Simulation summary

r2SCAN with HSE06 band edges predicts that Mg₃Al on amorphous HfO₂ (remark: a learned potential made the glass; doubtful) has a Schottky barrier to the valence band of 4.556 eV. r2SCAN+rVV10 with HSE06 band edges predicts that an orthorhombic perovskite BaTiO₃(010)/LaScO₃(100) junction has a valence band step from LaScO₃ to BaTiO₃ of 0.04 eV and a conduction band step from LaScO₃ to BaTiO₃ of -2.28 eV. r2SCAN with HSE06 band edges predicts that the interface between ScGa and Ge(111) (remark: this method failed its lab check) has a Schottky barrier to the conduction band of 0.52 eV and a Schottky barrier to the valence band of 0.13 eV. r2SCAN+rVV10 gives a Sb(0001) coating on Al₂O₃(100) (β-gallia structure) (remark: this method failed a lab check: a work of adhesion's change between two substrates) an interfacial cleavage energy of 0.26 J/m^2, a work of adhesion (lesser of the work of separation and twice the metal surface energy) of 0.26 J/m^2 and a θc of 98 degrees. r2SCAN with HSE06 band edges predicts that the interface between OsO₂ and AlGaSb₂(001) (remark: this method failed its lab check) has a Schottky barrier to the conduction band of 0.58 eV and a Schottky barrier to the valence band of 0.26 eV. r2SCAN+rVV10 gives CuAu(101) on RuO2(101) (rutile structure) an interfacial cleavage energy of 1.52 J/m^2, a work of adhesion (lesser of the work of separation and twice the metal surface energy) of 1.52 J/m^2, a θc of 85 degrees and a metal–substrate distance of 1.63 Å. r2SCAN+rVV10 with HSE06 band edges gives a Ni(001) coating on HfSiO₄(101) (zircon type) a Schottky barrier to the conduction band of 3.52 eV. r2SCAN+rVV10 with HSE06 band edges predicts that the MnPt(001)/Bi₂TeO₅(100) interface (remark: this method failed a lab check: a barrier's change between two metals on one substrate) has a Schottky barrier to the conduction band of 1.76 eV and a Schottky barrier to the valence band of 1.33 eV.